DFT results

compound & symmetry & case & theory & computed band-gap energy [eV] \\
\hline
CsRbCuAuCl$_{6}$ & I-4m2 & - & LC-ωPBE & 5.9 \\
SrPbSSe & R3m & - & LC-ωPBE & 6.5 \\
Pt$_{16}$BiSb & C2/m & - & HSE & 0.0 \\
LaCuNiGe$_{2}$ & I-4m2 & - & WC & 0.0 \\
Hf3CSb & Cmcm & - & HSE & 0.0 \\
TiCoAs & Pnma & (010) facet, t$_{film}$ = 5.5 Å & GGA-PBEsol & 0.0 \\
TiTa2Ge6 & C222 & - & r2SCAN+rVV10 & 0.0 \\
LaNiCuSi$_{2}$ & P4/nmm & (100) facet, t$_{film}$ = 6.1 Å & HSE & 0.0 \\